Calculated properties

According to r2SCAN-D4//rev-vdW-DF2, solid Al2(C8H20N3)H5 (C8H20N3 has SMILES CN(C)CC[N-]CCN(C)C) (molecules packed in space group P212121, Z(primitive) = 4) (remark: the same calculation in rev-vdW-DF2 missed its lab check on differences between like compounds) has a static sublimation energy (no vibrations) of 105.5 kJ/mol, a sublimation enthalpy at 298 K (estimated as the static energy minus 2RT) of 100.6 kJ/mol and a D4 dispersion part of the static sublimation energy of 54.5 kJ/mol.
According to r2SCAN-D4//rev-vdW-DF2, the sublimation Zn2(C7H12NS2)4(s) → Zn2(C7H12NS2)4(g) (C7H12NS2 has SMILES CC1CCN(C(=S)[S-])CC1) (molecular crystal, space group P-1, 1 formula unit per primitive cell) (remark: the same calculation in rev-vdW-DF2 missed its lab check on differences between like compounds) has a static sublimation energy (no vibrations) of 247.3 kJ/mol, a sublimation enthalpy at 298 K (estimated as the static energy minus 2RT) of 242.4 kJ/mol and a D4 dispersion part of the static sublimation energy of 151.1 kJ/mol.
At the rev-vdW-DF2 level, the sublimation 1/2 Ti2(C6H15NSi)2(NMe2)4(s) → TiC10H27N3Si(g) (C6H15NSi has SMILES CC[Si]([N-2])(CC)CC) (molecular crystal in the P21/c structure, primitive cell of 2 formula units) (remark: this method missed its lab check on differences between like compounds; this functional's sublimation energies depend on the pseudopotentials) shows a static sublimation energy (no vibrations) of 294.5 kJ/mol and a sublimation enthalpy at 298 K of 291.0 kJ/mol.
According to r2SCAN+rVV10//rev-vdW-DF2, solid Mo(C15H22)(CO)3 (C15H22 has SMILES Cc1ccc2c(c1)C(C)(C)CCCC2C) (molecular crystal, space group P212121, 4 formula units per primitive cell, hypothetical packing copied from the Cr analogue) (remark: the same calculation in rev-vdW-DF2 missed its lab check on differences between like compounds) has a static sublimation energy (no vibrations) of 136.8 kJ/mol and a sublimation enthalpy at 298 K (estimated as the static energy minus 2RT) of 131.8 kJ/mol.
According to r2SCAN+rVV10//rev-vdW-DF2, solid GeF4 (molecular crystal, space group I-43m, 1 formula unit per primitive cell) (remark: the same calculation in rev-vdW-DF2 missed its lab check on differences between like compounds) has a static sublimation energy (no vibrations) of 53.7 kJ/mol and a sublimation enthalpy at 298 K of 48.8 kJ/mol.
According to rev-vdW-DF2, solid Al(CH2SiMe3)3 (CH2SiMe3 has SMILES C[Si](C)(C)[CH2-]) (molecular crystal, P-1 symmetry, primitive-cell Z = 2, hypothetical structure with the In analogue as template) (remark: this method missed its lab check on differences between like compounds; this functional's sublimation energies depend on the pseudopotentials) has a static sublimation energy (no vibrations) of 127.1 kJ/mol, a sublimation enthalpy at 298 K (estimated as the static energy minus 2RT) of 122.1 kJ/mol, an energy to separate the crystal into unrelaxed molecules of 194.7 kJ/mol and an energy change of a free molecule on relaxing from its shape in the crystal of -67.6 kJ/mol.
At the r2SCAN-D4//rev-vdW-DF2 level, solid Zr(C15H27NSi)(C5H5)(Me) (C15H27NSi has SMILES Cc1c(C)c(C)[c-]([Si](C)(C)[N-]C(C)(C)C)c1C) (molecular crystal, space group Pna21, 4 formula units per primitive cell, an ordered model of a disordered crystal) (remark: the same calculation in rev-vdW-DF2 missed its lab check on differences between like compounds) shows a static sublimation energy (no vibrations) of 108.1 kJ/mol, a sublimation enthalpy at 298 K (estimated as the static energy minus 2RT) of 103.1 kJ/mol and a D4 dispersion part of the static sublimation energy of 78.1 kJ/mol.
According to PBE0-D4//rev-vdW-DF2, the sublimation Hf2(C6H15NSi)2(NMe2)4(s) → Hf2(C6H15NSi)2(NMe2)4(g) (C6H15NSi has SMILES CC(C)(C)[Si](C)(C)[N-2]) (molecular crystal, space group P21/c, 2 formula units per primitive cell) (remark: the same calculation in rev-vdW-DF2 missed its lab check on differences between like compounds) has a static sublimation energy (no vibrations) of 125.0 kJ/mol, a sublimation enthalpy at 298 K (estimated as the static energy minus 2RT) of 120.0 kJ/mol and a D4 dispersion part of the static sublimation energy of 151.1 kJ/mol.
According to r2SCAN-D4//rev-vdW-DF2, solid Cu(C7H11N2)(C6H12) (C7H11N2 has SMILES CC([NH-])=CC1=NCCC1, C6H12 has SMILES C=CC(C)(C)C) (molecular crystal, space group P212121, 4 formula units per primitive cell) (remark: the same calculation in rev-vdW-DF2 missed its lab check on differences between like compounds) has a static sublimation energy (no vibrations) of 105.4 kJ/mol, a sublimation enthalpy at 298 K (estimated as the static energy minus 2RT) of 100.5 kJ/mol and a D4 dispersion part of the static sublimation energy of 68.7 kJ/mol.
At the rev-vdW-DF2 level, the sublimation 1/2 In2(C7H13N2)2(Me)4(s) → InC9H19N2(g) (C7H13N2 has SMILES CC(C)[N-]C1=NCCC1) (molecular crystal, P21/c symmetry, primitive-cell Z = 2, hypothetical structure with the Al analogue as template) (remark: this method missed its lab check on differences between like compounds; the real compound may be bridged, and far less volatile; this functional's sublimation energies depend on the pseudopotentials) shows a static sublimation energy (no vibrations) of 111.4 kJ/mol and a sublimation enthalpy at 298 K (estimated as the static energy minus 2RT) of 106.4 kJ/mol.
According to r2SCAN+rVV10//rev-vdW-DF2, solid Ga(C6H14PSe2)3 (C6H14PSe2 has SMILES CC(C)P(=[Se])([Se-])C(C)C) (molecular crystal in the P21/c structure, primitive cell of 4 formula units) (remark: the same calculation in rev-vdW-DF2 missed its lab check on differences between like compounds; the molecule's bonding changes as it leaves the crystal) has a static sublimation energy (no vibrations) of 207.0 kJ/mol and a sublimation enthalpy at 298 K (estimated as the static energy minus 2RT) of 202.0 kJ/mol.
According to PBE0-D4//rev-vdW-DF2, the sublimation Cu(O2CtBu)(s) → Cu(O2CtBu)(g) (infinite chains, sp. gr. P-1, primitive cell containing 10 f.u.) (remark: the same calculation in rev-vdW-DF2 missed its lab check on differences between like compounds) has a static sublimation energy (no vibrations) of 259.4 kJ/mol, a sublimation enthalpy at 298 K (estimated as the static energy minus 2RT) of 254.5 kJ/mol and a D4 dispersion part of the static sublimation energy of 69.3 kJ/mol.